First-principles data

## monoclinic Cs5SiBiAs2 in P21/m, (100) face
r²SCAN results
surface energy: 0.2 J/m2

## tetragonal Ag2MgGeO4 in I-4
HSE results
complexity factor of the holes in HSE06: 4.2
hole mass in HSE06, in the lightest direction: 2.23 mₑ
hole mass in HSE06, in the heaviest direction: 49.47 mₑ
least vertical distance from the holes' band to the next, near its edge, in HSE06: 0.13 eV
assured complexity factor of the holes in HSE06: 4.0
assured density-of-states mass of the holes in HSE06: 6.94 mₑ